DFT results

According to DFT (r2SCAN), witherite (BaCO3) (Pnma) has a mean phonon frequency ⟨ω⟩ for Ba atoms of 102 cm⁻¹, a mean phonon frequency ⟨ω⟩ for C atoms of 996 cm⁻¹ and a mean phonon frequency ⟨ω⟩ for O atoms of 475 cm⁻¹.

At the DFT (r2SCAN) level, Ba$_2$Si$_3$O$_8$ (P2$_1$/c, monoclinic) shows a mean phonon frequency ⟨ω⟩ for Ba atoms of 96 cm⁻¹, a mean phonon frequency ⟨ω⟩ for Si atoms of 594 cm⁻¹ and a mean phonon frequency ⟨ω⟩ for O atoms of 488 cm⁻¹.

At the r²SCAN+rVV10 level, beta-GeS$_2$ (P2$_1$/c, monoclinic) shows a mean phonon frequency ⟨ω⟩ for Ge atoms of 210 cm⁻¹ and a mean phonon frequency ⟨ω⟩ for S atoms of 250 cm⁻¹.

According to DFT (r2SCAN), Sr6TaO8 (Fm-3m) has a first moment of the normalized phonon density of states of 244 cm⁻¹, a Debye temperature from the mean phonon frequency of 468 K, a largest phonon band gap of 166 cm⁻¹, a zero-point energy of 45.4 meV/atom and a specific heat at constant volume at 298 K of 0.390 J/(g K).

According to DFT (r2SCAN), Mn5Si3-type Zr5Si3 (P63/mcm) has a mean phonon frequency ⟨ω⟩ for Zr atoms of 170 cm⁻¹ and a mean phonon frequency ⟨ω⟩ for Si atoms of 289 cm⁻¹.

According to r²SCAN+U+rVV10, CdI2-type VCl$_2$ has a mean phonon frequency ⟨ω⟩ for V atoms of 206 cm⁻¹ and a mean phonon frequency ⟨ω⟩ for Cl atoms of 204 cm⁻¹.

According to DFT (r2SCAN), SrNiOS (P4/nmm, tetragonal) has a mean phonon frequency ⟨ω⟩ for Sr atoms of 120 cm⁻¹, a mean phonon frequency ⟨ω⟩ for Ni atoms of 185 cm⁻¹, a mean phonon frequency ⟨ω⟩ for O atoms of 307 cm⁻¹ and a mean phonon frequency ⟨ω⟩ for S atoms of 246 cm⁻¹.

According to DFT (r2SCAN), ScHf4N5 (I4/m) has a mean phonon frequency ⟨ω⟩ for Sc atoms of 270 cm⁻¹, a mean phonon frequency ⟨ω⟩ for Hf atoms of 141 cm⁻¹ and a mean phonon frequency ⟨ω⟩ for N atoms of 499 cm⁻¹.

According to r²SCAN+U, VO$_2$ (Pnma, orthorhombic) has a mean phonon frequency ⟨ω⟩ for V atoms of 365 cm⁻¹ and a mean phonon frequency ⟨ω⟩ for O atoms of 436 cm⁻¹.

According to DFT (r2SCAN), Zr$_3$CN$_2$ (Immm, orthorhombic) has a mean phonon frequency ⟨ω⟩ for Zr atoms of 199 cm⁻¹, a mean phonon frequency ⟨ω⟩ for C atoms of 559 cm⁻¹ and a mean phonon frequency ⟨ω⟩ for N atoms of 458 cm⁻¹.

According to r²SCAN+rVV10, ordered Sr$_{0.8}$Ca$_{0.2}$Te (I4/mmm, tetragonal) has a mean phonon frequency ⟨ω⟩ for Sr atoms of 110 cm⁻¹, a mean phonon frequency ⟨ω⟩ for Ca atoms of 137 cm⁻¹ and a mean phonon frequency ⟨ω⟩ for Te atoms of 90 cm⁻¹.

At the DFT (r2SCAN) level, LaTeF (P63/mmc) shows a mean phonon frequency ⟨ω⟩ for La atoms of 110 cm⁻¹, a mean phonon frequency ⟨ω⟩ for Te atoms of 97 cm⁻¹ and a mean phonon frequency ⟨ω⟩ for F atoms of 238 cm⁻¹.

At the r²SCAN+rVV10 level, minyulite (KAl$_2$(PO$_4$)$_2$(OH)·4H$_2$O) shows a mean phonon frequency ⟨ω⟩ for K atoms of 128 cm⁻¹, a mean phonon frequency ⟨ω⟩ for Al atoms of 428 cm⁻¹, a mean phonon frequency ⟨ω⟩ for H atoms of 1701 cm⁻¹, a mean phonon frequency ⟨ω⟩ for P atoms of 657 cm⁻¹ and a mean phonon frequency ⟨ω⟩ for O atoms of 502 cm⁻¹.

At the r²SCAN+rVV10 level, C$_{10}$H$_{12}$CdN$_4$O$_4$ (P-1, triclinic) shows a mean phonon frequency ⟨ω⟩ for Cd atoms of 119 cm⁻¹, a mean phonon frequency ⟨ω⟩ for C atoms of 865 cm⁻¹, a mean phonon frequency ⟨ω⟩ for O atoms of 479 cm⁻¹, a mean phonon frequency ⟨ω⟩ for N atoms of 761 cm⁻¹ and a mean phonon frequency ⟨ω⟩ for H atoms of 1635 cm⁻¹.

According to DFT (r2SCAN), ZrPdSi (Pnma, orthorhombic) has a first moment of the normalized phonon density of states of 212 cm⁻¹, a Debye temperature from the mean phonon frequency of 407 K, a largest phonon band gap of 103 cm⁻¹, a zero-point energy of 39.5 meV/atom and a specific heat at constant volume at 298 K of 0.300 J/(g K).

According to r²SCAN+rVV10, Lu2CCl2 (R-3m) has a mean phonon frequency ⟨ω⟩ for Lu atoms of 125 cm⁻¹, a mean phonon frequency ⟨ω⟩ for C atoms of 471 cm⁻¹ and a mean phonon frequency ⟨ω⟩ for Cl atoms of 196 cm⁻¹.

According to DFT (r2SCAN), BiRhO3 (Pnma) has a mean phonon frequency ⟨ω⟩ for Bi atoms of 99 cm⁻¹, a mean phonon frequency ⟨ω⟩ for Rh atoms of 232 cm⁻¹ and a mean phonon frequency ⟨ω⟩ for O atoms of 391 cm⁻¹.

At the DFT (r2SCAN) level, CaBiGaB2O7 (Cmm2) shows a mean phonon frequency ⟨ω⟩ for Ca atoms of 221 cm⁻¹, a mean phonon frequency ⟨ω⟩ for Bi atoms of 99 cm⁻¹, a mean phonon frequency ⟨ω⟩ for Ga atoms of 260 cm⁻¹, a mean phonon frequency ⟨ω⟩ for B atoms of 785 cm⁻¹ and a mean phonon frequency ⟨ω⟩ for O atoms of 493 cm⁻¹.

At the r²SCAN+rVV10 level, CdSb2 (I4122) shows a first moment of the normalized phonon density of states of 103 cm⁻¹, a Debye temperature from the mean phonon frequency of 198 K, a largest phonon band gap of 0 cm⁻¹, a zero-point energy of 19.2 meV/atom and a specific heat at constant volume at 298 K of 0.205 J/(g K).

At the DFT (r2SCAN) level, 4M-YSeF shows a mean phonon frequency ⟨ω⟩ for Y atoms of 156 cm⁻¹, a mean phonon frequency ⟨ω⟩ for Se atoms of 138 cm⁻¹ and a mean phonon frequency ⟨ω⟩ for F atoms of 278 cm⁻¹.

According to DFT (r2SCAN), ordered In$_{0.75}$Al$_{1.25}$O$_3$ (Ia-3d, cubic) has a mean phonon frequency ⟨ω⟩ for In atoms of 153 cm⁻¹, a mean phonon frequency ⟨ω⟩ for Al atoms of 460 cm⁻¹ and a mean phonon frequency ⟨ω⟩ for O atoms of 480 cm⁻¹.

According to DFT (r2SCAN), ZrNbP (Pnma, orthorhombic) has a mean phonon frequency ⟨ω⟩ for Zr atoms of 173 cm⁻¹, a mean phonon frequency ⟨ω⟩ for Nb atoms of 208 cm⁻¹ and a mean phonon frequency ⟨ω⟩ for P atoms of 312 cm⁻¹.

According to DFT (r2SCAN), wurtzite BeSe (P6$_3$mc, hexagonal) has a mean phonon frequency ⟨ω⟩ for Be atoms of 478 cm⁻¹ and a mean phonon frequency ⟨ω⟩ for Se atoms of 171 cm⁻¹.

At the r²SCAN+rVV10 level, NiMnFeS$_3$ (P2$_1$/m, monoclinic) shows a first moment of the normalized phonon density of states of 210 cm⁻¹, a Debye temperature from the mean phonon frequency of 404 K, a largest phonon band gap of 14 cm⁻¹, a zero-point energy of 39.1 meV/atom and a specific heat at constant volume at 298 K of 0.511 J/(g K).